Computed values

PBEsol run on Co4FeGa2Mn in R3m, +3.6% equibiaxial strain in (11-20), other strain components zero finished: avg. NN distance rNN = 2.458 Å, shortest bond length from Ga to its first coordination sphere = 2.446 Å, d_max from Ga to its first coordination shell = 2.998 Å
GW (G₀W₀@r2SCAN) run on C10H4Cl2N2S in P-1, pressurized to 3 GPa finished: computed lowest direct band-gap energy E_dir = 2.883 eV